1. amorphous indium-zinc oxide (1:1 In:Zn), O vacancy holding two H (charge +2): r2SCAN meta-GGA (remark: not checked against measurements; a learned potential made the glass; without the cell's charged background, about 0.2 eV higher per unit of positive charge; with the core hole its sign may differ; some sites aren't minima in HSE06) initial-state O 1s binding energy shift (averaged over non-hydroxyl O within 4 Å of the defect, relative to the same atoms in the defect-free structure, mean of 4 sites) 0.15 eV, lowest of 4 per-site averages of the initial-state O 1s XPS binding energy shift for non-hydroxyl oxygen within 4 Å of the defect, with respect to the same atoms in its absence 0.12 eV, highest of 4 per-site averages of the initial-state O 1s XPS binding energy shift for non-hydroxyl oxygen within 4 Å of the defect, with respect to the same atoms in its absence 0.17 eV
2. the reaction TiBr4* → TiBr3* + Br* on Si-terminated C54-TiSi2(111) precovered with 17.6 Ti per nm², 1.36 nm² cell: optB88-vdW//rev-vdW-DF2 (remark: the same calculation in rev-vdW-DF2 missed its lab check on clean surfaces' barriers) apparent activation barrier, referenced to the gas-phase reactant -5.90 eV